Q: What does r2SCAN+U give for Ti2WO6 [C2/m]?
A: The rms displacement along one axis at 298 K (Ti) is 0.077 Å, the rms displacement along one axis at 298 K (W) is 0.051 Å and the rms displacement along one axis at 298 K (O) is 0.068 Å.